[DFT-r2SCAN] intermetallic Nb5Ir4Au [P4/mmm], 197Au Mössbauer spectrum: quadrupole splitting (QS) at the Au site = -2.12 mm/s, principal EFG component Vzz at the Au site = -20.0 ×10²¹ V/m², Au quadrupolar asymmetry parameter ηQ = 0.00
[r2SCAN+rVV10 with HSE06 band edges] ML PbI2/TaS2 interface (remark: this method failed a lab check: a barrier's change between two contacts, against spectra): φBn = 1.658 eV
[DFT-HSE06] thallium iron tin chloride (TlFe2SnCl8) [P1]: calculated energy band gap = 2.12 eV
[r2SCAN+rVV10] strontium manganese gallium telluride (Sr2MnGaTe5) [Cmc21]: rms displacement of Ga along the a axis at 298 K = 0.113 Å, square root of the b-axis mean-square displacement of Ga at 298 K = 0.129 Å, Ga c-axis RMS displacement at 298 K = 0.119 Å, rms displacement of Te along the a axis at 298 K = 0.119 Å, square root of the b-axis mean-square displacement of Te at 298 K = 0.132 Å, Te c-axis RMS displacement at 298 K = 0.126 Å
[r2SCAN with spin–orbit coupling] intermetallic TiFeNiGa [F-43m]: orbital moment per Fe atom (M ∥ c) = 0.028 μB, orbital magnetic moment of iron with spins along the a axis = 0.030 μB
[r2SCAN+U] MgCoMn3O8 [Cm]: bulk modulus K = 136 GPa
[r2SCAN+U+rVV10] copper mercury iodide (Cu2HgI5) [P1]: principal EFG component Vzz at the Hg site = -27.6 ×10²¹ V/m², Hg quadrupolar asymmetry parameter ηQ = 0.94, absolute value of the nuclear quadrupole coupling constant of mercury = 258 MHz, maximum mercury nuclear quadrupole resonance (NQR) frequency = 147 MHz
[DFT-r2SCAN] cesium sodium iridium oxide (Cs3NaIrO4) [C2/c]: principal EFG component Vzz at the Ir site = 53.7 ×10²¹ V/m², Ir quadrupolar asymmetry parameter ηQ = 0.03
[DFT-HSE06] rubidium silver rhodium chloride (RbAgRhCl6) [P312]: maximum magnitude of the atomic-sphere moment μ(Ag) = 0.40 μB
[DFT-HSE06] rhombohedral perovskite LaAlO3, vacant aluminum site: (0/3−) transition level above the valence band = 1.10 eV, (0/3−) transition level below the conduction band = 4.36 eV
[DFT-HSE06] non-crystalline Si2N2O, silver atom occupying a silicon site, mean over sites (remark: this method missed its lab check in oxides; a learned potential made the glass): vertical CTL (-1 → 0) vs. VBM = 0.84 eV, Ec − E_vert(-1→0) = 3.97 eV
[r2SCAN with HSE06 band edges] Ti3GeO8 [C222], Cl on O's site, site 8l at 0.25 0.46 0.75, in the growth that favours it most (remark: further charges may be stable): ΔHf (EF = E_VBM + Eg/2) = 0.96 eV
[DFT-r2SCAN] iridium platinum zinc germanide (IrPtZn4Ge2) [P-6m2], 193Ir Mössbauer spectrum: quadrupole splitting (QS) at the Ir site = 0.34 mm/s, principal EFG component Vzz at the Ir site = 2.23 ×10²¹ V/m², Ir quadrupolar asymmetry parameter ηQ = 0.00
[DFT-r2SCAN] La2RhPtIn4 [Amm2]: principal EFG component Vzz at the Pt site = -13.3 ×10²¹ V/m², Pt quadrupolar asymmetry parameter ηQ = 0.95
[DFT-r2SCAN] intermetallic LaAgAuAl2 [I-4m2]: principal EFG component Vzz at the Au site = -3.48 ×10²¹ V/m², Au quadrupolar asymmetry parameter ηQ = 0.00, absolute value of the nuclear quadrupole coupling constant of gold = 46.0 MHz, maximum gold nuclear quadrupole resonance (NQR) frequency = 23.0 MHz
[DFT-r2SCAN] potassium silver manganese bromide (K2AgMnBr6) [P21/c]: Curie point temperature = 312 K, TMF = 374 K, asymptotic Curie temperature = 374 K, spin-wave stiffness coefficient = 553 meV Å², exchange stiffness constant = 3.1 pJ/m
[r2SCAN and PBEsol+U] barium iron sulfide (BaFe2S3) [Pm]: vibrational part of the static dielectric constant = 9.21, highest longitudinal-optic (LO) polar mode frequency = 399 cm^-1
[DFT-r2SCAN] interface between amorphous Sc0.9La0.1O1.5 and GaN (remark: a learned potential made the glass): mass density of the insulator = 3.972 g cm⁻³, high-frequency dielectric constant of the insulator = 4.206
[DFT-r2SCAN] manganese copper germanide (Mn3Cu4Ge2) [P-62m]: E above hull = 56 meV/atom
[r2SCAN+rVV10] thallium mercury bromide (TlHg2Br5) [Cmcm]: principal EFG component Vzz at the Hg site = -35.2 ×10²¹ V/m², Hg quadrupolar asymmetry parameter ηQ = 0.29, absolute value of the nuclear quadrupole coupling constant of mercury = 330 MHz, maximum mercury nuclear quadrupole resonance (NQR) frequency = 167 MHz
[DFT-r2SCAN] intermetallic CrRh6Ga [P4/mmm]: Néel temperature = 199 K, TMF = 267 K, asymptotic Curie temperature = 191 K, energy width of the spin-wave spectrum = 131 meV, maximum magnon propagation speed = 13 km/s, lowest magnon propagation speed = 10 km/s
[r2SCAN+U with HSE06's shift] non-crystalline Si20.1La10.4Al5.4O64 (remark: a learned potential made the glass): calculated optical band gap Eg from the Tauc plot = 6.424 eV, n(633 nm) = 1.701
[r2SCAN+rVV10] Sc (0001)/rock salt-structured ZrC (001): wetting angle θ = 18 degrees
[GW (G0W0@r2SCAN)] calcium cobalt oxide (CaCo2O4) [Pnma]: calculated energy band gap = 2.10 eV